{"compound": "Nb5S8", "space_group": "C2/m", "method": "r²SCAN+rVV10", "V/N [Å³ per atom]": 20.1}
{"compound": "LiTlCa2O4", "space_group": "I4/mmm", "method": "r²SCAN+rVV10", "shear modulus G [GPa]": 68, "Young modulus [GPa]": 168}
{"compound": "Li13Ag3Co16C64O64", "space_group": "R3m", "method": "r2SCAN", "total magnetic moment per atom [μB per atom]": 0.00}
{"compound": "GdSc22AlTe12S24", "space_group": "Pm", "method": "r²SCAN+rVV10", "bulk modulus B [GPa]": 56}
{"compound": "Cr16H", "space_group": "P-4m2", "system": "no spin", "method": "r2SCAN", "formation energy per atom [eV atom⁻¹]": 0.28}
{"compound": "In31Sn8SbS32", "space_group": "R3", "method": "HSEsol", "calculated bandgap [eV]": 1.32}
{"compound": "(11-1)-oriented PbTiSnO6 surface", "space_group": "P-1", "method": "band alignment in G0W0 (on r²SCAN's bands)", "remark": "about 0.7 eV more on a face of like energy", "G₀W₀ ionization energy (IE) of the lowest-energy facet [eV]": 8.42, "G0W0 electron affinity [eV]": 5.35}
{"compound": "LaTi3TaN5", "space_group": "Pmmn", "method": "PBEsol", "total magnetic moment per atom [μB per atom]": 0.00}
{"compound": "Ba15AgW7ReO40", "space_group": "Cm", "method": "HSE06", "formation energy per atom [eV atom⁻¹]": -2.60}
{"compound": "Mg3MoO4(SO4)2", "space_group": "I41/amd", "method": "r2SCAN", "total magnetic moment per atom [μB per atom]": 0.00}
{"compound": "(121)-oriented Mg2MnN2 surface", "space_group": "Ibam", "method": "r²SCAN+rVV10", "ionization potential (IP) [eV]": 2.83}
{"compound": "NaLiAl2Te4", "space_group": "I-4", "method": "an optimally tuned hybrid (PBE-based)", "tuned percentage of short-range HF exchange [%]": 40.6, "second central moment of the Wannier function used in the tuning procedure [Å²]": 2.87}